We ran r2SCAN + one-dimensional multiphonon theory with HSE06 coupling on Ni replacing Ti in antiferrodistortive strontium titanate (net spin 1 μB at charge -1 and 2 μB at charge -2) (remark: one charge is never the lowest (negative U); depends on the cell's size; may include a distortion of the host itself; other routes probably dominate; such values missed their lab check badly, and real capture can be far faster) and found that its direct nonradiative multiphonon hole capture cross section at room temperature, initial charge state -2 is 3.1e-15 cm².